{"formula": "beta-NaTiP2O7", "xc": "HSE06", "calculated band gap [eV]": 3.12}
{"formula": "C24H32N4O6", "sg": "P-1", "xc": "HSE06", "calculated band gap [eV]": 4.33}